Task: estimate the r2SCAN + spin-orbit coupling result for Zr2Al4C5 [R-3m] (r2SCAN structure).
Answer: ρλ along the a axis at constant λ 30.2 ×10⁻¹⁶ Ω m², ρ₀λ product along c (constant mean free path approximation) 115 ×10⁻¹⁶ Ω m² and ρλ product (constant mean free path, from the direction-averaged conductivity) 40.0 ×10⁻¹⁶ Ω m²